First-principles data

At the r2SCAN+rVV10 level, CsI6In2Rb3 [#12] shows a quadrupole coupling size (In) of 10.5 MHz and a highest NQR line (In) of 1.67 MHz.

According to DFT-r2SCAN, CoNV3 [#63] (remark: metallic, and in good metals electrons carry most of the heat) has a bulk over shear modulus of 2.15, a longitudinal sound speed of 7.55 km/s, a transverse sound speed of 4.05 km/s, a mean sound speed of 4.52 km/s, a Debye temperature of 604 K and a minimum lattice thermal conductivity of 1.8 W/(m K).

According to r2SCAN+rVV10, Br4F2IrRb2 [#139] has a hole mass (in the ab plane) of 6.0 m_e and a hole mass (along c) of 4.8 m_e.

At the r2SCAN+U level, O12Pu3Tl2Zn [#2] shows a volume of 17.3 Å³/atom.

At the DFT-r2SCAN level, Co2Ni6Ti [#12] shows a resistivity times mean free path along worst axis of 14.4 ×10⁻¹⁶ Ω m² and a spin polarisation of current of 48 %.

At the DFT-r2SCAN level, SrCa2Al6 [P6/mmm] shows a nearest neighbours (Al–Al) of 2.62 Å, a nearest neighbours (Ca–Al) of 3.30 Å and a nearest neighbours (Sr–Al) of 3.33 Å.

At the DFT-r2SCAN level, Pt9TaZn2 [#123] shows an electrons per atom (filled shells, Ta 5d) of 3.8, a band centre from the Fermi level (filled shells, Ta 5d) of -4.05 eV, an electrons per atom (filled shells, Pt 5d) of 9.0, a band centre from the Fermi level (filled shells, Pt 5d) of -3.54 eV, an electrons per atom (filled shells, Zn 3d) of 10 and a band centre from the Fermi level (filled shells, Zn 3d) of -7.02 eV.

According to r2SCAN+rVV10, Br2ClPbRb [#140] has an energy above hull of 54 meV/atom, a cohesive energy of 3.17 eV/atom, a density of 4.37 g/cm³ and a formation energy with spin-orbit coupling of -1.466 eV/atom.